Calculated properties

Calculations on NiIr4CuGa2 in P4/mmm with r²SCAN yield a principal component of the electric field gradient at the iridium site of 3.56 ×10²¹ V/m² and an Ir-site field-gradient asymmetry parameter of 0.57.
With r2SCAN + spin-orbit coupling, we obtain for Sc2Co3Si in P6_3/mmc a magnetocrystalline anisotropy energy per unit volume of -0.049 MJ/m³ and a MAE of -0.0085 meV per magnetic atom.
With r2SCAN+rVV10, we obtain for ordered Ba1.5Sr0.5Zn in P4mm an average atomic basin volume of barium from Bader analysis of 41.1 Å³, an average atomic basin volume of strontium from Bader analysis of 34.7 Å³ and an average atomic basin volume of zinc from Bader analysis of 44.3 Å³.
Calculations on Fe2Ni8In in C2/m with r2SCAN + spin-orbit coupling yield a Fe orbital moment for magnetization along [3 0 −4] of 0.056 Bohr magnetons and a m_orb(Fe) for M ∥ b of 0.053 Bohr magnetons.